DFT results

silicon-I, complex formed by substitutional C and an interstitial F atom (C_Si–Fᵢ), charge 0, spin 1/2, about Cs symmetry, nucleus: Si with 4 Si at 2.33 to 2.36 Å, 3.47 Å from the atom with the most spin, mean of 2 alike | r2SCAN on HSE06 geometries (remark: this charge is never the stable one; probably depends on the cell's size; the isotropic part lacks core polarization) | ²⁹Si isotropic hf coupling (Axx + Ayy + Azz)/3 -19.8 MHz | anisotropic ²⁹Si hyperfine constant b (A∥ = a + 2b) -0.34 MHz